Simulation summary

subsurface interstitial C under the Ni-terminated δ-Ni2Si(100) surface, axes b < a < c, 1.9 C atoms/nm², most stable site up to 2.15 Å deep
functional: rev-vdW-DF2
ν_min(C) (lowest of 3 modes, fixed host): 333 cm^-1
frequency ν of the second stiffest of the three localized C modes with the host held fixed: 386 cm^-1
ν_max(C) (highest of 3 modes, fixed host): 509 cm^-1